Simulation summary

crystal & space group & case & functional & remark & result \\
\hline
OH-terminated monoclinic HfO$_{2}$(001) (7.6 bridging OH nm⁻²) & - & band of the O-H stretch of hydrogen-bonded OH bonded to two Hf (the higher in wavenumber of 2 such; one mode per cell) at the reacting site after the step O-H* + MoO2Cl2 → O-MoO2Cl* + HCl, A$_{cell}$ = 1.1 nm² & PBEsol & such values missed their lab check in r2SCAN+rVV10; the product may have lower forms & vibrational frequency in the harmonic approximation 3011 cm^-1 \\
Ru2Al3 & I4/mmm & Hf migration by the vacancy mechanism, on Al's site, paired with a vacancy of Al & r2SCAN & not checked against measurements; a lower, disordered structure isn't counted & vacancy–solute binding energy, positive for attraction 0.00 eV \\
amorphous phase of In-Ga-Zn-O with 5:1:6 cation stoichiometry & - & In atom (neighbours O at 2.09, 2.18, 2.19 and 2.27 Å; nearest metal Zn at 3.03 Å; 1.96 Å from the defect) with the most spin in its sphere at an O vacancy with one H 3.5 Å away (charge 0; as H on metal; the missing O was bonded to 3 In; the metals nearest to the vacant site are In at 2.0 Å, In at 2.3 Å, In at 2.5 Å, In at 2.8 Å and Zn at 3.4 Å) & HSE06 on r²SCAN geometries & a learned potential made the glass; it may ionize in a larger cell; this form is never the stable one in HSE06 & s-projected atomic spin population (PAW sphere) 0.107 electrons; l = 1 projected spin population in the atom's PAW augmentation sphere 0.067 electrons; d-projected spin population within the atomic PAW sphere 0.008 electrons \\
Pb monomer on Ru(0001) & - & - & transition-state theory on r²SCAN+rVV10 & this method missed its lab check on barriers; the program warned about an electronic state; only a scale, as the barrier is under 3 kT & k$_{hop}$ per path along the easiest direction (T = 25 °C) 9.3e+10 s⁻¹; k$_{hop}$ per path along the easiest direction (T = 100 °C) 1.4e+11 s⁻¹; k$_{hop}$ per path along the easiest direction (T = 250 °C) 2.3e+11 s⁻¹; k$_{hop}$ per path along the easiest direction (T = 400 °C) 3e+11 s⁻¹ \\
vacuum-separated ZrO$_{2}$ (001) slab containing 6 cation planes and constructed from the non-centrosymmetric orthorhombic structure (space group Pca2_1) & - & polar axis c, 1×2 cell, with 2 × (OH⁻ added on the positive face and H⁺ added on the negative face), doped with 1 La for Zr and 1 interstitial H per 53 Å² cell, dopants in the middle layers & LDA on r²SCAN+rVV10 geometries & not checked against measurements; includes a rearrangement of a face & dopant formation energy with H$_{2}$O and hexagonal La$_{2}$O$_{3}$ as sources and monoclinic ZrO$_{2}$ as sink -0.617 eV per La \\
tetragonal barium titanium oxide & P4mm, #99 & tetragonal perovskite, pulled along [101] with every other stress component zero & r2SCAN & in r2SCAN the structure is unstable, or nearly so, even before it's strained; past the peak, where the crystal may have given way & ΔV/V$_{0}$ at 12.8% tensile strain 11.5 % \\
Mo(110)-(2×1)-O (θ = 1/2, 3-fold hollow sites) & - & C atom (in C13H17HfO; bonded to 3 C and Hf; one of 2 alike) of reacted Hf(MeCp)2Me(OMe) (split into C13H17HfO (on Mo and O) and CH3 (on Mo)), 0.55 nm⁻² coverage & r²SCAN ΔSCF on r²SCAN+rVV10 geometries & not checked against measurements; other products may be lower & core-level C 1s binding-energy shift (relative to C bonded to 3 C and Hf in gaseous Hf(MeCp)2Me(OMe), after adding the adsorbate-free surface's work function) 0.06 eV; initial-state part of the C 1s shift (relative to C bonded to 3 C and Hf in gaseous Hf(MeCp)2Me(OMe), after adding the adsorbate-free surface's work function) 1.70 eV; final-state (screening) part of the C 1s shift (relative to C bonded to 3 C and Hf in gaseous Hf(MeCp)2Me(OMe), after adding the adsorbate-free surface's work function) -1.64 eV \\
4H-carborundum & - & O$_{C}$–H$_{i}$ pair, at the k site of the C sublattice, magnetization 1 μB (charge state 0) and 0 μB (charge state -1), metastable geometry in charge state 0 & r2SCAN & one charge would lose its carrier to a band; such values missed their lab check & E(q = 0, R$_{eq}$ of q = -1) − E(q = 0, R$_{eq}$ of q = 0) 1.46 eV \\
cleavage of fluorine from surface-bound MoF$_{2}$, with MoF and F both staying adsorbed, on Mo$_{5}$Si$_{3}$(110) terminated by silicon & - & - & r²SCAN+rVV10//rev-vdW-DF2 & this method puts whole depositions too far uphill & surface reaction energy ΔE, each adsorbate in its own cell -0.46 eV \\
the reaction Sc(MeCp)3* → Sc(MeCp)2* + (MeCp)* on Al/Sc-terminated Al3Sc(111) precovered with 6.9 CH3 per nm² & - & 2.03 nm² cell & r²SCAN+rVV10//rev-vdW-DF2 & the same calculation in rev-vdW-DF2 missed its lab check on clean surfaces' barriers; only an estimate, as no saddle converged; it binds differently on the clean surface; the clean surface's value is doubtful & coverage-induced shift of the transition-state energy from its clean-surface value, both relative to the gas phase 2.22 eV \\
MoOI$_{2}$ adsorbed on tetragonal MoSi$_{2}$(110) with mixed Mo/Si termination & - & - & optB88-vdW//rev-vdW-DF2 & the same calculation in rev-vdW-DF2 missed its lab check & chemisorption or physisorption energy (negative if bound) -5.25 eV; formation energy relative to Mo(s), HI(g), H$_{2}$O(g) and H$_{2}$(g) -4.59 eV \\
TiN & Fm-3m & kink in the step along [010] on the (100) surface, unreconstructed, from the vicinal (13 -1 3) surface with kinks 6.3 Å apart and terraces 9.1 Å wide, the sort of kink that has 0.5 more N atoms than the crystal and its terraces would have & PBEsol & - & kink relaxation energy (unrelaxed minus relaxed) 467 meV; number of extra broken bonds per kink relative to the straight step (2.53 Å cutoff) 1 \\